{"formula": "monoclinic C₁₁H₁₃N₅NiOS₄", "sg": "P2₁", "xc": "r2SCAN+rVV10", "hole effective mass along a [mₑ]": 9.0, "hole mass along the b-axis [mₑ]": 30}
{"formula": "monoclinic K₂TiO₂S", "sg": "C2/c", "xc": "r²SCAN", "hole mass along the b-axis [mₑ]": 0.83, "m*h,∥c [mₑ]": 1.9}
{"formula": "monoclinic CsAcTiO₄", "sg": "P2₁/m", "xc": "r²SCAN", "hole mass along the b-axis [mₑ]": 3.0, "mh* (5° from a) [mₑ]": 11}
{"formula": "monoclinic Ce₂MgN₂Se₂", "sg": "C2/m", "xc": "r²SCAN", "mh* at 14° from [10−1] [mₑ]": 0.35, "mh* at 17° from [101] [mₑ]": 0.97, "hole mass along the b-axis [mₑ]": 2.2}
{"formula": "Cs3Rb2NaAs2", "sg": "P3m1", "xc": "r2SCAN+rVV10", "hole effective mass in the ab plane [mₑ]": 2.6, "m*h,∥c [mₑ]": 7.2}
{"formula": "orthorhombic K₂Th₂S₅", "sg": "Cmce", "xc": "r2SCAN+rVV10", "hole mass along the b-axis [mₑ]": 0.72, "m*h,∥c [mₑ]": 0.73}
{"formula": "monoclinic rubidium dihydrogen phosphite (RbH₂PO₃)", "sg": "P2₁/c", "xc": "r²SCAN", "out-of-plane hole effective mass (⊥ ab) [mₑ]": 12, "hole mass along the b-axis [mₑ]": 21}
{"formula": "orthorhombic ordered In₀.₂Al₀.₈Sb", "sg": "Imm2", "xc": "r2SCAN+rVV10", "hole effective mass along a [mₑ]": 0.14, "m*h,∥c [mₑ]": 0.48, "hole mass along the b-axis [mₑ]": 6.5}
{"formula": "Na2Cr(AsO4)(CO3)", "sg": "P21/m", "xc": "r2SCAN+U", "hole mass along the b-axis [mₑ]": 18, "mh* (5° from a) [mₑ]": 29}
{"formula": "mikasaite (iron(III) sulfate)", "xc": "r2SCAN+U", "hole effective mass in the ab plane [mₑ]": 16, "m*h,∥c [mₑ]": 8.9}
{"formula": "monoclinic tin sesquisulfide (Sn₂S₃)", "sg": "P2₁/m", "xc": "r2SCAN+rVV10", "m*h,∥c [mₑ]": 0.15, "hole mass along the b-axis [mₑ]": 0.65, "mh* normal to the bc plane [mₑ]": 5.9}
{"formula": "monoclinic YCoF₆", "sg": "C2", "xc": "r2SCAN+U", "hole mass along the b-axis [mₑ]": 7.2, "hole effective mass along a [mₑ]": 11}